Formula & Space group & System & observed & Theory & Result \\
\hline
PbSe & P6₃/mmc, No. 194 & - & PbSe (Fm-3m): density = 8.15 g/cm³ (300 K) & r2SCAN meta-GGA & cell length a 4.273 Å; unit-cell parameter c 7.558 Å; ρ 7.954 g/cc; ⟨dNN⟩ 3.107 Å; shortest interatomic distance 3.107 Å \\
AgPd₄ & C2/m, No. 12 & In-on-Pd substitution (InPd) (next to 4 Ag and 8 Pd), 1 out of 28 & - & r2SCAN meta-GGA & cell length a 4.860 Å; b 13.96 Å; unit-cell parameter c 2.782 Å; doped-site bond distance d_avg, averaged over the 12 nearest neighbours 2.814 Å; atomic volume change ΔΩ/Ω0 0.761 % \\